| Formula | Space group | Theory | Result |
|---|---|---|---|
| CaAs2 | No. 63 | r2SCAN meta-GGA | nearest neighbours (As–As) 2.52 Å; nearest neighbours (Ca–As) 3.03 Å |
| ScCoAs2 | No. 129 | r2SCAN meta-GGA | nearest neighbours (Co–As) 2.31 Å; nearest neighbours (As–As) 2.71 Å; nearest neighbours (Sc–As) 2.86 Å |
| Pd8SnAs2 | No. 2 | r2SCAN meta-GGA | nearest neighbours (Pd–As) 2.44 Å; nearest neighbours (Pd–Sn) 2.70 Å |
| Ba5RhAu2 | No. 15 | r2SCAN meta-GGA | nearest neighbours (Ba–Rh) 3.02 Å; nearest neighbours (Ba–Au) 3.29 Å |
| RbSrIrH6 | No. 216 | r2SCAN meta-GGA | nearest neighbours (Ir–H) 1.68 Å; nearest neighbours (Rb–H) 2.82 Å; nearest neighbours (Sr–H) 2.82 Å |
| TlSc(SeO4)2 | No. 12 | r2SCAN meta-GGA | nearest neighbours (Se–O) 1.62 Å; nearest neighbours (Sc–O) 2.06 Å; nearest neighbours (Tl–O) 2.95 Å |
| Sr2ScTeO6 | No. 148 | r2SCAN meta-GGA | nearest neighbours (Te–O) 2.04 Å; nearest neighbours (Sc–O) 2.09 Å; nearest neighbours (Sr–O) 2.54 Å |
| Rb3La2YTe6 | No. 12 | r²SCAN+rVV10 | nearest neighbours (Y–Te) 3.12 Å; nearest neighbours (La–Te) 3.23 Å; nearest neighbours (Rb–Te) 3.61 Å |
| Tl3SbBr6 | P21/c | r²SCAN+rVV10 | nearest neighbours (Sb–Br) 2.80 Å; nearest neighbours (Tl–Br) 3.20 Å |
| Sr2H2S | P-3m1 | r2SCAN meta-GGA | nearest neighbours (Sr–H) 2.52 Å; nearest neighbours (Sr–S) 3.00 Å |
| Tl5IF4 | No. 12 | r²SCAN+rVV10 | nearest neighbours (Tl–F) 2.47 Å; nearest neighbours (Tl–I) 3.30 Å |
| La4Rh3Bi8 | No. 115 | r²SCAN+rVV10 | nearest neighbours (Rh–Bi) 2.66 Å; nearest neighbours (La–Rh) 3.24 Å; nearest neighbours (Bi–Bi) 3.26 Å |
| Tl2Cd3Br8 | No. 12 | r²SCAN+rVV10 | nearest neighbours (Cd–Br) 2.74 Å; nearest neighbours (Tl–Br) 3.22 Å |
| Rb2LiRh3F12 | R-3m | r2SCAN meta-GGA | nearest neighbours (Rh–F) 1.96 Å; nearest neighbours (Li–F) 2.00 Å; nearest neighbours (Rb–F) 2.93 Å |
| Ba2CuAuAs2 | No. 187 | r²SCAN+rVV10 | nearest neighbours (Au–As) 2.57 Å; nearest neighbours (Cu–As) 2.57 Å; nearest neighbours (Ba–Cu) 3.41 Å |
| Ta3Nb | No. 123 | r2SCAN meta-GGA | nearest neighbours (Ta–Nb) 2.86 Å; nearest neighbours (Ta–Ta) 2.86 Å |
| AcAgO2 | No. 194 | r2SCAN meta-GGA | nearest neighbours (Ag–O) 2.03 Å; nearest neighbours (Ac–O) 2.53 Å |
| NaLiMoBr6 | P-31c | r²SCAN+U+rVV10 | nearest neighbours (Mo–Br) 2.56 Å; nearest neighbours (Li–Br) 2.69 Å; nearest neighbours (Na–Br) 2.91 Å |
| BaSrRh2N2 | No. 115 | r2SCAN meta-GGA | nearest neighbours (Rh–N) 1.89 Å; nearest neighbours (Sr–N) 2.69 Å; nearest neighbours (Ba–N) 2.88 Å |
| Pt2AuGa4 | No. 12 | r2SCAN meta-GGA | nearest neighbours (Pt–Ga) 2.53 Å; nearest neighbours (Au–Ga) 2.71 Å |
| Ba2Rh2Zn3 | C2/m | r2SCAN meta-GGA | nearest neighbours (Rh–Zn) 2.58 Å; nearest neighbours (Ba–Rh) 3.08 Å |
| Ca8Mg2In | Imm2 | r2SCAN meta-GGA | nearest neighbours (Ca–In) 3.25 Å; nearest neighbours (Ca–Mg) 3.32 Å |
| LaAgSb2 | No. 129 | r²SCAN+rVV10 | nearest neighbours (Ag–Sb) 2.87 Å; nearest neighbours (Sb–Sb) 3.10 Å; nearest neighbours (La–Sb) 3.27 Å |
| C13H19NO2 | No. 2 | r²SCAN+rVV10 | nearest neighbours (H–N) 1.03 Å; nearest neighbours (C–H) 1.09 Å; nearest neighbours (C–O) 1.22 Å; nearest neighbours (C–C) 1.35 Å |
| RuIrSi2 | No. 8 | r2SCAN meta-GGA | nearest neighbours (Ir–Si) 2.43 Å; nearest neighbours (Ru–Si) 2.44 Å |
| Ta3WSeS7 | No. 160 | r²SCAN+rVV10 | nearest neighbours (W–S) 2.43 Å; nearest neighbours (Ta–S) 2.46 Å; nearest neighbours (W–Se) 2.54 Å |
| CaCo4Sn4Ge2 | No. 121 | r2SCAN meta-GGA | nearest neighbours (Co–Ge) 2.44 Å; nearest neighbours (Co–Sn) 2.48 Å; nearest neighbours (Ca–Co) 2.99 Å |
| RbBiSiS4 | No. 14 | r²SCAN+rVV10 | nearest neighbours (Si–S) 2.11 Å; nearest neighbours (Bi–S) 2.76 Å; nearest neighbours (Rb–S) 3.32 Å |
| Sr4Ag2Ga | No. 166 | r2SCAN meta-GGA | nearest neighbours (Sr–Ag) 3.30 Å; nearest neighbours (Sr–Ga) 3.30 Å |
| Cs2Li2PuO6 | No. 166 | r2SCAN meta-GGA | nearest neighbours (Li–O) 1.87 Å; nearest neighbours (Pu–O) 1.96 Å; nearest neighbours (Cs–O) 3.16 Å |
| AgAu4Zn2Si | No. 166 | r2SCAN meta-GGA | nearest neighbours (Au–Si) 2.48 Å; nearest neighbours (Au–Zn) 2.57 Å; nearest neighbours (Ag–Zn) 2.78 Å |
| UHSeBr | No. 160 | r²SCAN+rVV10 | nearest neighbours (U–H) 2.23 Å; nearest neighbours (U–Se) 2.84 Å; nearest neighbours (H–Br) 2.91 Å |